DFT results

crystal & system & method & remark & result \\
\hline
a-InGaZnO$_{4}$ at a low density of 4.75 g/cm³ & O atom (bonded to 1 In and 2 Ga; 2.65 Å from the defect) at an O vacancy holding one H (charge +1; as H on metal; the missing O was bonded to 2 Ga and 1 Zn; nearest metals Ga at 1.7 Å, Ga at 1.9 Å, Zn at 2.3 Å, Ga at 3.6 Å and In at 3.8 Å) & DFT-r2SCAN & such values missed their lab check; a learned potential made the glass & ¹⁷O quadrupolar coupling constant C_Q 4.90 MHz; quadrupolar asymmetry parameter η$_{Q}$ 0.77 \\
amorphous indium gallium zinc oxide with an atomic ratio of In:Ga:Zn = 1:3:6 & O atom (bonded to 4 Zn; 3.08 Å from the defect) at an O vacancy holding one H (charge +1; as H on metal; the missing O was bonded to 1 Ga and 3 Zn; nearest metals Zn at 1.8 Å, Zn at 1.9 Å, Zn at 2.3 Å, Ga at 2.8 Å and Zn at 3.3 Å) & LAK on r2SCAN geometries & such values missed their lab check; a learned potential made the glass; the sign means little, as η is near 1 & ¹⁷O quadrupolar coupling constant C_Q 2.13 MHz \\
amorphous indium gallium zinc oxide with an atomic ratio of In:Ga:Zn = 10:1:1 & O atom (bonded to 3 In at 2.04 to 2.17 Å), defect-free, quenched sample 4 & HSE06 on r2SCAN geometries & such values missed their lab check; a learned potential made the glass & ¹⁷O quadrupolar coupling constant C_Q 5.18 MHz \\
amorphous In-Ga-Zn oxide (In:Ga:Zn = 2:1:1) & O atom (bonded to 3 In; to 4 In without the defect; 1.56 Å from the defect) at interstitial H (charge +1; as a hydroxyl; nearest metals Ga at 2.5 Å, In at 2.6 Å, In at 2.6 Å, Zn at 2.8 Å and In at 2.9 Å) & HSE06 on r2SCAN geometries & such values missed their lab check; a learned potential made the glass & ¹⁷O quadrupolar coupling constant C_Q 3.23 MHz \\
amorphous indium gallium zinc oxide with an atomic ratio of In:Ga:Zn = 1:2:1 & O atom (bonded to 1 In and 2 Ga; 3.18 Å from the defect) at an O vacancy holding one H (charge -1; as H on metal; the missing O was bonded to 3 Ga; nearest metals Ga at 1.4 Å, Zn at 2.0 Å, Ga at 2.3 Å, Zn at 3.0 Å and Ga at 3.2 Å) & DFT-r2SCAN & such values missed their lab check; a learned potential made the glass; metals trap two of the electrons, and in HSE06 such forms are almost never as stable as charge +1 & ¹⁷O quadrupolar coupling constant C_Q 3.50 MHz; quadrupolar asymmetry parameter η$_{Q}$ 0.70 \\
amorphous In-Ga-Zn oxide (In:Ga:Zn = 2:2:1) & O atom (bonded to 1 In and 2 Ga at 1.84 to 2.15 Å), defect-free, quenched sample 1 & r2SCAN with semicore states & such values missed their lab check; a learned potential made the glass & ¹⁷O quadrupolar coupling constant C_Q 6.53 MHz \\
amorphous indium gallium zinc oxide with an atomic ratio of In:Ga:Zn = 2:1:2 & O atom (bonded to 1 Ga and 3 Zn; 3.83 Å from the defect) at interstitial H (charge +1; as a hydroxyl; nearest metals Ga at 2.3 Å, Ga at 2.3 Å, Zn at 2.7 Å, In at 2.8 Å and Zn at 3.0 Å) & DFT-r2SCAN & such values missed their lab check; a learned potential made the glass & ¹⁷O quadrupolar coupling constant C_Q -1.30 MHz; quadrupolar asymmetry parameter η$_{Q}$ 0.31 \\
amorphous In-Ga-Zn oxide (In:Ga:Zn = 1:4:1) & O atom (bonded to 1 In, 1 Ga and 1 Zn; 3.60 Å from the defect) at an O vacancy holding two H (charge +2; as one H on metal and a hydroxyl; the missing O was bonded to 1 In and 2 Ga; nearest metals Ga at 1.6 Å, Ga at 2.0 Å, In at 2.6 Å, Ga at 3.2 Å and Ga at 3.3 Å) & LAK on r2SCAN geometries & such values missed their lab check; a learned potential made the glass & ¹⁷O quadrupolar coupling constant C_Q 4.83 MHz \\